First-principles data

Task: estimate the DFT (PBEsol) result for Pb2HgZnS4 in Cm.
Answer: reciprocal of the direction-averaged inverse hole effective mass 1.051 m₀

Task: estimate the DFT (r2SCAN) result for SrNbNi2Ga2 in Imm2 (P = 0.5 GPa).
Answer: calculated electronic band gap 0.00 eV